- ZnHg2BeTe4 in R3m: MACE-MPA-0 (machine-learned potential) elastic constant C44 15.14 GPa, Poisson's ratio (Hill average) 0.321, longitudinal speed of sound in a polycrystal 3.132 km/s, transverse speed of sound in a polycrystal 1.608 km/s, elastic Debye temperature 170.1 K
- VRu2O6 in P42/mnm, constrained to the Ta2VO6 lattice: PET-OMat-S (machine-learned potential) elastic constant C44 55.17 GPa, Poisson's ratio (Hill average) 0.236, longitudinal speed of sound in a polycrystal 5.822 km/s, transverse speed of sound in a polycrystal 3.423 km/s, elastic Debye temperature 492.9 K
- InIr4Sr2Ge3 in P-4m2: PET-OMat-S (machine-learned potential) elastic constant C44 43.49 GPa, Poisson's ratio (Hill average) 0.339, longitudinal speed of sound in a polycrystal 3.990 km/s, transverse speed of sound in a polycrystal 1.967 km/s, elastic Debye temperature 242.2 K
- SnPbTe2 in P4/mmm: PET-OMat-S (machine-learned potential) elastic constant C44 9.78 GPa, Poisson's ratio (Hill average) 0.282, longitudinal speed of sound in a polycrystal 2.994 km/s, transverse speed of sound in a polycrystal 1.649 km/s, elastic Debye temperature 168.5 K; vs experiment: Pb0.50Sn0.50Te (alloy, NaCl structure, Fm-3m): Debye temperature 181.7 K (from elastic constants, from room-temperature elastic constants)